Calculated properties

rMS-RPBEl gives a neutral platinum vacancy defect (site 1 of 5) in Pt14 Rh1 W1 in P4/mmm, no. 123 (32-atom cell, from the pure elements) (remark: doubtful: it includes the strain energy of another functional's geometry) an energy of formation of 1.1 eV.
optB88-vdW predicts that the (110) face of Al2 Ir2 Ni1 Ru3 in P4/mmm, no. 123 (5.8 Å film) has an electron work function of 4.9 eV.
DFT-LDA gives an indium-on-zinc substitution in Cu4 Hf1 Zn4 in I4/mmm, no. 139 (1 in 12) (remark: doubtful: it includes the strain energy of another functional's geometry) a substitutional energy of 0.6 eV.
DFT (PBEsol) gives Ag2 Al2 La1 in I4/mmm, no. 139 a min. optical phonon freq. at Γ (imag. as negative) of 58.60 1/cm.
DFT (r2SCAN) predicts that the (100) surface of KHBr2 in I4/mcm (14.5 Å film) has an IP of 7.0 eV.
hybrid DFT (HSE06) predicts that the (11-20) surface of SnGe3C2 in P3m1 (7.2 Å film) has an electron work function of 4.7 eV.
DFT (PBEsol) gives the (10-10) surface of Ca2RuGa3 in P63/mmc (14.2 Å film) a surface energy per unit area of 0.9 J m⁻².
r2SCAN+D3(BJ)-ATM predicts that an isolated sheet of F2 O6 P2 Zr1 in P-3m1, no. 164 (1 layer) has a formation energy from the elements of -2.9 eV/atom.
TM predicts that the neutral germanium self-interstitial in Ge1 Nb2 Sb2 Si1 in P-4m2, no. 115 (24-atom cell) has a density of electronic states g(E) within roughly 0.4 eV on either side of the Fermi level of 0.409 states/eV per atom.
DFT (r2SCAN) gives Au2 Ba1 In1 Sn1 in P4/nmm, no. 129 a theoretical VBM–CBM gap of 0.0 eV.
HSEsol gives the (110) surface of Li2BrI in I-42d (6.4 Å film) a theoretical lowest direct band-gap energy E_dir of 5.576 eV.
hybrid DFT (HSE06) predicts that the (100) face of Ba3 Sr1 in C2/m, no. 12 (9.2 Å film) (remark: doubtful: it includes the strain energy of another functional's geometry) has a surface energy per unit area of 0.3 J m⁻².
DFT (PBEsol) predicts that a neutral manganese vacancy defect (site 1 of 2) in Mn3 Rb2 S4 in C2/m, no. 12 (36-atom cell) (remark: not the ground state) has an avg. 1NN radial relaxation around the defect (+ outward, − inward) of 0.206 Å and a largest displacement of a host atom of 0.274 Å.
DFT (r2SCAN) gives a sodium-on-tungsten substitution in tetragonal BaWO4 (1 in 8) a total spin magnetic moment of the cell of 5 μ_B and a maximum local spin moment of 0.812 μ_B.
MS1 gives Mg substituting for Ag in Pd5AgSi in P4/mmm (1 in 4) (remark: doubtful: it includes the strain energy of another functional's geometry) a substitutional energy of -1.9 eV.
vdW-DF-cx predicts that neutral palladium on the antimony site (9-fold site) in Pd6 Sb4 Sr1 in P-6m2, no. 187 (33-atom cell, from the pure elements) (remark: doubtful: it includes the strain energy of another functional's geometry) has an energy of formation of 2.0 eV.
DFT (r2SCAN) predicts that the (11-20) surface of Mn2AuN in R-3m (7.2 Å film) has a net magnetization of 1.6 Bohr magnetons per atom.
DFT (r2SCAN) gives TaNb3W4 in Pmmm a formation energy from the elements of -0.1 eV/atom.
PET-OMAD-S (machine-learned potential) gives a neutral hydrogen interstitial defect in Ca6 La1 Te8 in I4/mmm, no. 139 (30-atom cell, from the pure elements) an energy of formation of 0.0 eV.
hybrid DFT (HSE06) gives the (11-20) surface of La3ZnN in R-3c (7.0 Å film) an electron work function of 2.2 eV.
HISS gives a neutral hydrogen interstitial defect in Ag1 Zr5 in P4/mmm, no. 123 (24-atom cell) a density of electronic states g(E) within roughly 0.4 eV on either side of the Fermi level of 0.764 states/eV per atom.
DFT (PBEsol) predicts that Ag1 Rh2 Y3 in P4/mmm, no. 123 has a density of electronic states g(E) within roughly 0.2 eV on either side of the Fermi level of 0.610 states/eV per atom.
DFT (PBEsol) predicts that Bi1 Ta1 Ti2 in P4/mmm, no. 123 has a density of electronic states g(E) within roughly 0.2 eV on either side of the Fermi level of 0.772 states/eV per atom, a mean Fermi velocity ⟨vF⟩ of 3.285 10⁵ m/s, a Hill-averaged shear modulus GH of 68.67 GPa, an E_Hill of 175.7 GPa, a second-order elastic constant C11 of 213.3 GPa and a second-order elastic constant C12 of 104.8 GPa.
DFT (r2SCAN) gives the (110) face of Cu2 S1 Te1 in I-42d, no. 122 (3.9 Å film) a nearest-neighbor distance averaged over all atoms of 2.243 Å, a slab thickness between the outermost nuclei of 2.579 Å and a shortest nearest-neighbor distance of 2.163 Å.